At the MS-B86bl level, the (101̄0) surface plane of hafnium(III) nitride (HfN) in P6₃/mmc, hexagonal (slab thickness = 5.4 Å) (remark: doubtful: the average over energy may be far from the value at the Fermi level itself, and can even change the other way) shows a density of states N(E) averaged over approximately E_F ± 0.2 eV of 0.465 states/eV per atom.
According to HSE12s, La₆Co₂Pd(112̄0) surface in P3̄1m, trigonal (slab thickness = 13.9 Å) has a density of states N(E) averaged over approximately E_F ± 0.2 eV of 0.870 states/eV per atom.
At the r2SCAN level, the (11-20) surface of BaNi3 in P63/mmc (10.2 Å film) shows a density of states N(E) averaged over approximately E_F ± 0.2 eV of 1.159 states/eV per atom.
According to mBEEF, the (001) surface of ScHfNi in Pnma (3.8 Å film) has a density of states N(E) averaged over approximately E_F ± 0.2 eV of 1.352 states/eV per atom.
At the MS0 level, the (100) surface plane of uranium oxide selenide (UOSe) in P4/nmm, tetragonal (slab thickness = 7.6 Å) (remark: doubtful) shows a density of states N(E) averaged over approximately E_F ± 0.2 eV of 0.736 states/eV per atom and an electron spin polarization in an energy window around E_F of 100 %.
According to LDA, Mg₂YCu₂Ge₂(112̄0) surface in R3̄m, rhombohedral (slab thickness = 10.5 Å) has a density of states N(E) averaged over approximately E_F ± 0.2 eV of 0.330 states/eV per atom.
According to r²SCAN+rVV10, the (11-20) surface of Sc2TeS in R3m (7.5 Å film) has a density of states N(E) averaged over approximately E_F ± 0.2 eV of 0.769 states/eV per atom.
At the PBEsol level, the (001) surface of HfCoSi2 in Cmcm (3.9 Å film) (remark: doubtful) shows a density of states N(E) averaged over approximately E_F ± 0.2 eV of 0.801 states/eV per atom.
According to r2SCAN, SrRhSn in P4/nmm, tetragonal has a density of states N(E) averaged over approximately E_F ± 0.2 eV of 0.750 states/eV per atom.
According to PBEsol+SOC, SmMnSi in P4/nmm has a density of states N(E) averaged over approximately E_F ± 0.2 eV of 3.233 states/eV per atom, a maximum spin magnetic moment on a single atom of 5.419 μB and a magnitude of the largest atomic orbital magnetic moment of 1.831 μB.
At the HSE06 level, Au₅Sn₄(110) surface in I4/m, tetragonal (slab thickness = 14.4 Å) shows a density of states N(E) averaged over approximately E_F ± 0.2 eV of 0.339 states/eV per atom.
According to r²SCAN+rVV10, ScCo₆Ge₆(101̄1) surface in P6/mmm, hexagonal (slab thickness = 7.5 Å) has a density of states N(E) averaged over approximately E_F ± 0.2 eV of 0.731 states/eV per atom.
At the HSE06 level, Zr₂WGe₂ in P4/mbm, tetragonal shows a density of states N(E) averaged over approximately E_F ± 0.2 eV of 0.228 states/eV per atom.
At the MVS level, Ti3CoS6 in R-3 shows a density of states N(E) averaged over approximately E_F ± 0.2 eV of 0.529 states/eV per atom.
According to HISS, Co₃PdNi₆(010) surface in P2₁/m, monoclinic (slab thickness = 5.2 Å) has a density of states N(E) averaged over approximately E_F ± 0.2 eV of 0.164 states/eV per atom, an electron spin polarization in an energy window around E_F of 25.23 % and a maximum spin magnetic moment on a single atom of 2.516 μB.
According to r2SCAN, Co₂PdNi(100) surface in I4̄m2, tetragonal (slab thickness = 7.3 Å) has a density of states N(E) averaged over approximately E_F ± 0.2 eV of 0.875 states/eV per atom, an electron spin polarization in an energy window around E_F of -71.76 % and a maximum spin magnetic moment on a single atom of 2.172 μB.